Simulation summary

Within r2SCAN+SOC, HfCoRuSn in F-43m is found to have an orbital moment of Ru for a-axis magnetisation of 0.007 μB. Electrons in Ba2ZrTaS6 in P21/c was studied in HSE06+SOC, where its peak relaxation-time-normalized power factor at 600 K equals 6.5 ×10¹⁰ W/(m K² s). Nb vacancy in Ba2LaNbO6 in C2/m (in the growth that favours it most) was studied in r2SCAN with HSE06 band edges, where its defect formation energy at the valence band maximum (q = +3) equals 1.55 eV, its defect formation energy at the valence band maximum (q = +2) equals 2.62 eV, its defect formation energy at the valence band maximum (q = 0) equals 5.92 eV, its defect formation energy at the valence band maximum (q = -1) equals 7.57 eV, its defect formation energy at the valence band maximum (q = -3) equals 11.60 eV and its defect formation energy at the valence band maximum (q = -5) equals 16.21 eV. Within r2SCAN with HSE06 band edges, a Ti-for-Al substitution in berlinite (AlPO4) in P3_121, #152 (growth conditions giving the lowest defect formation energy) is found to have a defect formation energy E^f for a mid-gap Fermi level of 0.58 eV. Within r2SCAN+rVV10, KNaHgBr4 in P2_1/m, #11 is found to have a Vzz(Hg) of 10.2 ×10²¹ V/m², a Hg quadrupolar asymmetry parameter ηQ of 0.59, an unsigned quadrupole coupling constant (QCC) of Hg of 95.1 MHz and a highest nuclear quadrupole resonance frequency of mercury of 50.2 MHz. The 193Ir Mössbauer parameters of Ru3Ir in P6_3/mmc, #194 was studied in r²SCAN, where its quadrupole splitting (QS) at the Ir site equals -0.30 mm/s, its Vzz(Ir) equals -1.97 ×10²¹ V/m² and its Ir quadrupolar asymmetry parameter ηQ equals 0.00. amorphous Si77La13K10 oxide was studied in r2SCAN+U with HSE06's shift (remark: a learned potential made the glass), where its calculated Tauc bandgap Eg equals 6.654 eV and its refractive index (633 nm) equals 1.545. Within r2SCAN+SOC, BaMgAsF in P4/nmm is found to have a relaxation-time-normalized electrical conductivity of the undoped crystal at 900 K of 6.1e-05 ×10¹⁸ per Ω m s. K2Li2NpS4 in C2/m, #12 was studied in r²SCAN, where its Vzz(K) equals -0.66 ×10²¹ V/m², its K quadrupolar asymmetry parameter ηQ equals 0.22, its unsigned quadrupole coupling constant (QCC) of K equals 0.961 MHz, its highest nuclear quadrupole resonance frequency of potassium equals 0.484 MHz, its Vzz(Li) equals -0.039 ×10²¹ V/m² and its Li quadrupolar asymmetry parameter ηQ equals 0.42. CsPoF6 in R-3m, #166 was studied in r2SCAN shifted to the HSE06 gap, where its birefringence Δn at long wavelengths equals 0.026, its birefringence at 589 nm equals 0.023 and its absorption threshold for vertical transitions at α = 1 μm⁻¹ equals 1.67 eV. Within r²SCAN, CeYZn2As2O2 in P4mm, #99 is found to have a VBM-referenced center of mass of the occupied O 2p partial DOS of -5.01 eV. the BiOBr(001)/tetragonal HfO2(001) heterojunction was studied in r2SCAN+rVV10 with HSE06 band edges (remark: this method missed its lab check), where its conduction band discontinuity ΔEc (positive if higher in BiOBr) equals -2.43 eV. Within r²SCAN, AgTeSeO6 in C2/c, #15 is found to have a DOS(EF) (with SOC) of 0.16 per eV per atom. Within r²SCAN, Sr2PtZn3 in Fmmm, #69 is found to have a Vzz(Pt) of 20.7 ×10²¹ V/m² and a Pt quadrupolar asymmetry parameter ηQ of 0.16. Within r²SCAN, InAsO4·H2O in P-1, #2 (at a temperature of 300 K) is found to have a lattice heat conductivity of 5.2 W/mK, a phonon thermal conductivity of the isotopically pure crystal of 5.2 W/mK, a lattice thermal conductivity κL for 100 nm grains of 3.7 W/mK, a thermal diffusivity of the lattice of 2.2 mm²/s and an anharmonic phonon line width in % of frequency (heat-capacity-weighted average) of 3.5. Within r2SCAN+rVV10 with HSE06 band edges, the Tl(0001)/single-layer BiOI contact (remark: this method failed a lab check: a barrier's change between two contacts, against spectra) is found to have a barrier height ΦBn of -0.66 eV. The 197Au Mössbauer spectrum of RbAgAu2S2 in C2/m was studied in r2SCAN+rVV10, where its quadrupole splitting (QS) at the Au site equals -5.14 mm/s, its Vzz(Au) equals -48.3 ×10²¹ V/m² and its Au quadrupolar asymmetry parameter ηQ equals 0.14. Within r²SCAN, BaAu2Al3 in Cmcm, #63 is found to have a Vzz(Au) of -6.19 ×10²¹ V/m² and an Au quadrupolar asymmetry parameter ηQ of 0.40. Within r²SCAN, VAuGa in C2/m, #12 is found to have a Vzz(Au) of -20.4 ×10²¹ V/m², an Au quadrupolar asymmetry parameter ηQ of 0.41, an unsigned quadrupole coupling constant (QCC) of Au of 270 MHz and a highest nuclear quadrupole resonance frequency of gold of 139 MHz. Rb2KHg3F12 in P-1, #2 was studied in r²SCAN, where its formation energy relative to the convex hull equals 22 meV/atom, its cohesive energy equals 2.70 eV/atom, its ρ equals 5.03 g/cc and its SOC-corrected formation energy equals -1.915 eV/atom. Pnma LaBO3(101) on Fd-3m C(100) was studied in r2SCAN+rVV10 with HSE06 band edges (remark: this method missed its lab check), where its valence band discontinuity ΔEv (positive if higher in LaBO3) equals -1.80 eV and its conduction band discontinuity ΔEc (positive if higher in LaBO3) equals -0.37 eV. P-type carriers in Cs2Pd3S4 in Fmmm, #69 was studied in HSE06+SOC, where its thermoelectric power at 300 K and a carrier density of 1e+18 cm⁻³ equals 680 μV K⁻¹, its thermoelectric power at 300 K and a carrier density of 1e+19 cm⁻³ equals 481 μV K⁻¹, its thermoelectric power at 300 K and a carrier density of 1e+20 cm⁻³ equals 285 μV K⁻¹ and its thermoelectric power at 300 K and a carrier density of 1e+21 cm⁻³ equals 99 μV K⁻¹. Within r2SCAN with HSE06 band edges, Y on Ba's site in BaLa2PtO5 in P4/mbm (in the growth that favours it most) is found to have a defect formation energy E^f for a mid-gap Fermi level of 3.04 eV. Within r2SCAN+SOC, Rb4Fe2O5 in C2/c is found to have a Fe orbital magnetic moment (spin quantization axis along [−0.93 0 1]) of 0.017 μB and a Fe orbital magnetic moment (spin quantization axis along [1 0 0.93]) of 0.017 μB. Mo2Co3Si in P63/mmc was studied in r2SCAN+SOC, where its orbital magnetic moment of cobalt with spins along the b axis equals 0.053 μB and its m_orb(Co) for M ∥ [210] equals 0.047 μB. The 193Ir Mössbauer parameters of CaIrSiO6 in P-31c, #163 was studied in r²SCAN, where its quadrupole splitting (QS) at the Ir site equals 1.36 mm/s, its Vzz(Ir) equals 8.80 ×10²¹ V/m² and its Ir quadrupolar asymmetry parameter ηQ equals 0.10. Within r2SCAN+rVV10 with HSE06 band edges, a Sb-for-W substitution in WO(P2O7) in C2/m, #12 (growth conditions giving the lowest defect formation energy) is found to have a defect formation energy E^f for a mid-gap Fermi level of 2.33 eV. Within r2SCAN+SOC, Zr2MnZn6 in P-3m1, #164 is found to have a Zr orbital magnetic moment (spin quantization axis along [−0.05 −0.11 1]) of -0.004 μB, a Mn orbital magnetic moment (spin quantization axis along [−0.05 −0.11 1]) of 0.003 μB and an orbital moment of Mn for a-axis magnetisation of 0.002 μB. CB electrons in K3Ta(O2)4 in I-42m, #121 was studied in HSE06+SOC, where its thermoelectric power at 600 K and a carrier density of 1e+18 cm⁻³ equals -712 μV K⁻¹, its thermoelectric power at 600 K and a carrier density of 1e+19 cm⁻³ equals -514 μV K⁻¹, its thermoelectric power at 600 K and a carrier density of 1e+20 cm⁻³ equals -320 μV K⁻¹ and its thermoelectric power at 600 K and a carrier density of 1e+21 cm⁻³ equals -156 μV K⁻¹. Mg3PdPt2 in Cmmm was studied in r²SCAN, where its Vzz(Pt) equals 15.9 ×10²¹ V/m² and its Pt quadrupolar asymmetry parameter ηQ equals 0.02. Within r2SCAN+rVV10, NiAs(10-10) on top of trigonal GeO2(10-11) is found to have a dipole potential step across the interface of -0.44 eV. AgPd2F11 in Ibam was studied in r2SCAN+rVV10 shifted to the HSE06 gap, where its refractive index at a wavelength of 589 nm equals 1.33.